Q: What does HISS+SOC give for Cu2ZnGeS2TeSe [P1] (remark: doubtful: it includes the strain energy of another functional's geometry)?
A: The formation energy referenced to the C2 phases of Cu2ZnGeS2Te2 and Cu2ZnGeS2Se2 is 7.932 meV per atom.